DFT results

formula	symmetry	system	theory	computed direct band gap [eV]	expt.
AlInN2	R-3m	-	PW91	2.364	Al0.5In0.5N (alloy, wurtzite, P63mc): optical gap = 2.56 eV (film, sputtered on sapphire, degenerate n-type 10^20-10^21 cm-3, Burstein-Moss shifted)
ZrO2	P42/nmc	+3% biaxial strain in the (001) plane, other dimensions held	HSE06@PBE	5.663	ZrO2 (tetragonal, P42/nmc): smallest direct gap = 5.87 eV (film, nanostructure, 5 nm layers in Al2O3 nanolaminate, Al2O3 absorption subtracted, optical transmission and reflection)
GaAl2BN4	I-42m	-0.8% biaxial strain in the (100) plane	HSE06@PBE	4.287	-
CuAu-ordered GaAlAs2	P-4m2	+1.2% biaxial strain in the (110) plane	r2SCAN	1.383	-